DFT results

DFT-PBEsol gives MgHgSnGeO6 [R3] an electron effective mass m* of 0.21 m_0.
DFT-PBE predicts that KBiZr2O6 [#12] (+1.5% biaxial strain in the (010) plane) has an electron effective mass m* of 1.26 m_0.
DFT-PBEsol gives Li2H2SeO5 [P21] (-2.4% uniaxial strain along [001], other dimensions held) an electron effective mass m* of 0.75 m_0.
DFT-PBEsol predicts that ordered Sn0.5Si0.5O2 [#5] has an electron effective mass m* of 0.63 m_0.